rev-vdW-DF2 gives Ni adatom formation via Ni(CH$_{3}$C(CH$_{2}$)CH$_{3}$)* → Ni* + CH$_{3}$C(CH$_{2}$)CH$_{3}$* on the Al-terminated (100) face of NiAl (remark: this method missed its lab check; the barrier may be too low, as DFT didn't follow the whole path) a barrier height from the adsorbed reactant to the transition state of 0.80 eV. r²SCAN predicts that a Ga atom (neighbours O at 1.82, 1.88 and 1.89 Å; H at 1.57 Å; nearest metal Zn at 3.15 Å; 1.57 Å from the defect) at interstitial H (charge -1; as H on metal; nearest metals Ga at 1.6 Å, Zn at 2.9 Å, Zn at 3.1 Å, Ga at 3.2 Å and Zn at 3.4 Å) in a-GaZnO (Ga:Zn = 1:2) (remark: such values missed their lab check; a learned potential made the glass; usually not the lowest form at this charge) has a C_Q(⁷¹Ga) of -21.5 MHz and an electric field gradient asymmetry parameter of 0.42.